Computed values

According to r²SCAN, OsBaKO4 [#107] has a ΔEf of -1.93 eV/atom.

According to r²SCAN, Cs2Zn3NpF12 [R-3m] has a ΔEf of -3.07 eV/atom.

At the r²SCAN level, Ca2CuIrO6 [P-1] shows a ΔEf of -1.80 eV/atom.

According to r2SCAN+rVV10, C14H15NO3S [#4] has a ΔEf of -0.18 eV/atom.

According to r2SCAN+rVV10, La6Ge2SbSe3 [#12] has a ΔEf of -1.76 eV/atom.

At the r2SCAN+rVV10 level, C10H12O3 [#2] shows a ΔEf of -0.31 eV/atom.

At the r²SCAN level, GaPd2Mg2 [#15] shows a ΔEf of -0.61 eV/atom.

According to r²SCAN, VThB4 [#65] has a ΔEf of -0.71 eV/atom.